Simulation summary

We ran DFT (LDA) on ordered CsNa1.5Li0.5Sb0.5As0.5 (Pm) and found that its CBM effective mass is 0.12 m_0.
We ran r2SCAN+D3(BJ) on CaZnAsCl (R-3m) and found that its CBM effective mass is 0.17 m_0.